DFT results

r2SCAN gives an In atom (bonded to 6 O; 3.85 Å from the defect) at an O vacancy holding one H (charge -1; as H on metal; the missing O was bonded to 1 In and 3 Zn; nearest metals In at 1.6 Å, In at 1.8 Å, Zn at 2.0 Å, Zn at 3.6 Å and In at 3.9 Å) in amorphous InGaZnO4 (cooled at 270 K/ps) (remark: such values missed their lab check, which had only other elements; a learned potential made the glass; metals trap two of the electrons, and in HSE06 such forms are almost never as stable as charge +1; includes a lasting rearrangement of the glass) a ¹¹⁵In NMR quadrupolar coupling parameter C_Q of 164 MHz and a ηQ of 0.83.